Crystal, System, Theory, Remark, "ETS − E(site⁰) − E(NH3, gas) [eV]"
regular Si-Si bond near the SiO2/Si(001) interface (model 3), "1.6 Å into the Si from interface 1, total charge 0, reaction: Si-Si + NH3 → Si-NH2 + H-Si", r2SCAN+rVV10, "one path at one site in one model; more than one step, with one saddle converged; not checked against measurements", 2.45